Computed values

Calculations on Ta on Hf's site next to interstitial H in HfO2 (Pca21) (charge -1, spin 1/2, about C1 symmetry, nucleus: Hf with 7 O at 2.04 to 2.25 Å, 3.4 Å from the atom with the most spin) with DD-PBE0 on HSE06 geometries (remark: hardly checked against measurements for such a metal; the electron may be partly the host's own; the isotropic part lacks core polarization) yield an isotropic ¹⁷⁷Hf hyperfine coupling a of 20.7 MHz and an axial ¹⁷⁷Hf hyperfine coupling b (A∥ = a + 2b) of -0.58 MHz.